Calculated properties

1. alpha-Ge, bismuth at a substitutional site, at the measured lattice, charge +1, atom: Ge with 3 Ge at 2.44 Å and 1 Bi at 2.68 Å, 2.7 Å from the defect: PBEsol ΔSCF on r2SCAN geometries (remark: such values missed their lab check; one k-point can split like atoms by about 0.3 eV) Ge 2p core-level shift relative to the perfect crystal 0.32 eV
2. Zr2Al (I4/mcm), r2SCAN structure: r2SCAN + Boltzmann transport with a constant relaxation time (remark: this method missed its lab check on Hall coefficients for a constant mean free path) ordinary RH (B ∥ a, B → 0, 295 K) 1.13 ×10⁻¹⁰ m³/C, low-field ordinary Hall coefficient RH at 295 K for B ∥ c 3.52 ×10⁻¹⁰ m³/C, direction-averaged initial slope dρ_H/dB of the ordinary Hall resistivity at 295 K (negative if electron-like) 1.93 ×10⁻¹⁰ m³/C
3. the gas-phase ion-pair formation e⁻ + IBr → I⁺ + Br⁻ + e⁻: B2GP-PLYP-D3(BJ)//ωB97X-D3(BJ) (remark: not checked against measurements) 0 K thermochemical limit for the reaction 8.68 eV
4. P-substituted Si3Ge (P-4m2 host, 3.12% P occupancy of the Ge sites, 3.8×10²⁰ dopants per cm³), non-SOC calculation, ordered alloy host at its undoped r2SCAN lattice constants, periodic neutral impurity array: LAK on r2SCAN geometries (remark: not checked against measurements; the sampled k-points may miss some valleys) Fermi level relative to the conduction band minimum 0.262 eV
5. hexagonal InN, antimony-for-indium substitution: HSE06 + a hydrogenic model with r2SCAN's band mass (remark: an unsure finite-size correction; this method missed its lab check) ε(+/2+) − Ev 0.66 eV, Ec − ε(+/2+) 0.02 eV, ε(0/+) − Ev 0.68 eV, Ec − ε(0/+) 0.00 eV
6. cubic Mo (Im-3m), Mo vacancy at the energy maximum along the 1/2[1-11] slip on (110): DFT-r2SCAN defect relaxation volume away from the fault, in the bulk-like region -5.8 Å^3
7. H/Si(110) (H-capped everywhere but the reacting site), band of the rock of SiH3 bonded to Si (2 modes per cell) at the reacting site after the step Si2H6(g) → Si2H5* + H* (at two bonded surface atoms (bare Ge and bare Ge)), A_cell = 1.3 nm²: rev-vdW-DF2 (remark: not checked against measurements; the product may have lower forms) IR intensity per cell with the field normal to the surface 9.3 km/mol
8. amorphous In2O3, O atom (bonded to 3 In; 3.18 Å from the defect) at an O vacancy holding two H (charge +2; as one H on metal and a hydroxyl; the missing O was bonded to 4 In; nearest metals In at 1.9 Å, In at 2.2 Å, In at 2.3 Å, In at 2.5 Å and In at 3.7 Å): LAK on r2SCAN geometries (remark: such values missed their lab check; a learned potential made the glass) nuclear quadrupole coupling constant C_Q of ¹⁷O 4.55 MHz
9. gas-phase ion-pair formation e⁻ + GeEtCl → GeEt⁺ + Cl⁻ + e⁻: B2GP-PLYP-D3(BJ)//ωB97X-D3(BJ) (remark: not checked against measurements) 0 K thermochemical limit for the reaction 7.45 eV
10. amorphous InGaZnO4 of low density (4.75 g/cm³), O atom (neighbours Ga at 1.78 Å (which has 4 O), Zn at 1.92 Å (4 O), Zn at 1.94 Å (3 O); 2.42 Å from the defect) at an O vacancy holding two H (charge +1; as two H on metals; the missing O was bonded to 1 In and 3 Zn; nearest metals Zn at 1.8 Å, In at 2.0 Å, Zn at 2.1 Å, Zn at 3.0 Å and Zn at 3.1 Å): LAK on r2SCAN geometries (remark: a learned potential made the glass; the structure isn't a minimum in HSE06; this form is never the stable one in HSE06) ¹⁷O a_iso -35.7 MHz, oxygen-17 principal hyperfine parameter A of smallest magnitude -14.6 MHz, principal ¹⁷O hyperfine coupling constant of intermediate magnitude -14.9 MHz, ¹⁷O hyperfine coupling Azz (largest-magnitude principal value) -77.6 MHz
11. substitutional F at the Ru site 4.2 Å below the Ru/Si-terminated (110) surface of CsCl-type RuSi, F relaxes off the site: RPBE on rescaled rev-vdW-DF2 geometries (remark: the same calculation in rev-vdW-DF2 missed its lab check on pure metals) F_Ru defect formation energy with chemical potentials fixed by gas-phase HF minus ½ H2 for F and the elemental solid for Ru 4.43 eV
12. low quartz (SiO2), phosphorus-for-oxygen substitution, M_tot = 0 μ_B at q = +5, M_tot = 1 μ_B at q = +4: DFT-r2SCAN (remark: it has rearranged away from the named sites; an unsure charge correction; one vibration describes it poorly; such values missed their lab check) Huang-Rhys parameter for charge state +5, from the relaxed geometry of charge state +4 38, effective harmonic phonon energy of the q = +5 potential energy curve in the +5/+4 configuration coordinate diagram 36 meV, Huang-Rhys parameter for charge state +4, from the relaxed geometry of charge state +5 110, effective harmonic phonon energy of the q = +4 potential energy curve in the +5/+4 configuration coordinate diagram 23 meV, full width at half maximum of the emission band at 0 K for electron capture at charge +5 0.67 eV
13. free pair of neutral magnesium and platinum atoms, lowest state found, referenced to the free atoms: scalar-relativistic PBE0 (remark: not checked against measurements) interaction energy ΔE_int at 0.6 Å 761.1 eV, interaction energy ΔE_int at 0.7 Å 448.6 eV, interaction energy ΔE_int at 0.8 Å 275.3 eV
14. the bcc Mo(110) / one sheet of graphene / hcp Ru(0001) junction, listed from the bottom up, matched at 17:24:18 surface cells, strained by up to 2.6%, each crystal's close-packed rows turned from the last one's by 5° then 29°, taking the sheet's zigzag rows: PBEsol + Landauer transport (remark: the same calculation in r2SCAN missed its lab check on sharp joins of pure metals; an idealized interface; a layer is distorted or partly rebuilt) Sharvin-corrected specific resistance 2.70 fΩ m², average probability that an electron coming from the lower Mo is reflected 75.6 %, average probability that an electron coming from the upper Ru is reflected 82.4 %, Landauer conductance divided by cross-sectional area 0.2925 ×10¹⁵ S/m²
15. beta-Si3N4 (P63/m), Si on N's site, in its lowest form at each charge: DFT-HSE06 (remark: the supercell may bias an open shell's anisotropy; not checked against measurements) lowest principal elastic dipole moment at charge +2 and EF = Ev (positive sign: defect expands the lattice) 3.9 eV, middle eigenvalue of the elastic dipole tensor, charge state +2, EF at the valence band maximum (positive for lattice expansion) 28.7 eV, most positive principal value of the elastic dipole tensor for charge state +2, Fermi level pinned at the VBM (positive for an expansive defect) 35.9 eV
16. Hf substituting for one Si atom at a depth of 0.3 Å in Ni/Si-terminated NiSi(111), unit cell with b < a < c: rev-vdW-DF2 (remark: this method missed its lab check on pure metals) Hf-for-Si substitution energy vs. solid hafnium and silicon -0.21 eV, E_seg (vs. equivalent site 4.9 Å deep, negative when this site is preferred) -0.73 eV
17. Si0.5Ge0.5(100)-(2×1), with one H on each dimer atom, recoil ejection of H from the surface, kick along the outward normal to the H atom, which has 1 H-Ge bond to the surface and is outermost, 1.22 nm² cell at 0 K: r2SCAN+rVV10 on r2SCAN geometries (remark: not checked against measurements) frozen-geometry removal energy E_rem of neutral H 3.18 eV
18. N on O's site in amorphous In-Ga-Zn oxide (In:Ga:Zn = 10:1:1), at an O site originally bonded to Zn at 1.97 Å, In at 2.13 Å, Ga at 2.15 Å, In at 2.21 Å: DFT-r2SCAN (remark: a learned potential made the glass; not checked against measurements, and a related check on crystals missed; a single hole may be bound too weakly; one site in one model) Ec − ε(0/+) 0.32 eV, Ec − ε(-/0) -0.15 eV, ε(0/+) − Ev 0.77 eV, ε(-/0) − Ev 1.25 eV
19. V_O with added N near the a-SiO2/a-InGaZnO4 interface, a-InGaZnO4 side of interface 2, d = 1.2 Å: DFT-HSE06 (remark: one site in one model; includes a wider rearrangement of the stack; a lower structure may be missing; not checked against measurements) N binding energy at fixed charge state q = +2 (free-atom reference, positive = bound) 1.97 eV, energy released on binding a free N atom, with the Fermi level at the valence-band maximum of amorphous InGaZnO4 1.97 eV, binding energy of N relative to a free N atom (positive if bound), Fermi level at midgap of amorphous InGaZnO4 2.03 eV
20. Re adatom on suspended graphene containing a divacancy (DV), at the saddle point for penetration through the sheet: r2SCAN+rVV10 atom–sheet distance, measured from the sheet's mid-plane 0.08 angstrom, net Bader charge of Re 1.38 e, m_Hirshfeld(Re) 0.97 μ_B, N↑ − N↓ 1 μ_B, shortest Re–C interatomic distance 1.89 angstrom, sheet deformation energy 3.18 eV
21. single Mo adatom on Co(0001) with Au in a quarter of its top layer: transition-state theory on RPBE (remark: not checked against measurements; functionals disagree on its spin; the added element's arrangement is assumed) rate constant k_hop(25 °C) per path, easiest direction 0.00092 s⁻¹, rate constant k_hop(100 °C) per path, easiest direction 1.4 s⁻¹, rate constant k_hop(250 °C) per path, easiest direction 5500 s⁻¹, rate constant k_hop(400 °C) per path, easiest direction 560000 s⁻¹
22. elementary step COH* + * → OH* + C* on Ru(0001): optB88-vdW//rev-vdW-DF2 (remark: not checked against measurements) reaction energy E_rxn, non-interacting separate adsorbates -0.27 eV
23. zinc-blende GaAs (F-43m), Be on Ga's site: r2SCAN with HSE06 band edges + a hydrogenic model with r2SCAN's band mass (remark: spin-orbit coupling matters here, and is left out; this method missed its lab check) ε(-/0) − Ev 0.03 eV, Ec − ε(-/0) 1.33 eV [observed: GaAs (F-43m): defect level above the valence band 0.028 eV (for Be, shallow acceptor); GaAs (zincblende, F-43m): defect level above the valence band 0.028 eV (for Be, acceptor)]
24. InAs (F-43m), in tension along [110], other stresses relaxed: DFT-r2SCAN dilatation at 15% applied strain in tension 4.7 %, dilatation at 17.5% applied strain in tension 4.9 %, dilatation at 20% applied strain in tension 4.9 %, dilatation at 22.5% applied strain in tension 4.4 %, dilatation at 25% applied strain in tension 3.0 %, dilatation at 27.5% applied strain in tension -0.3 %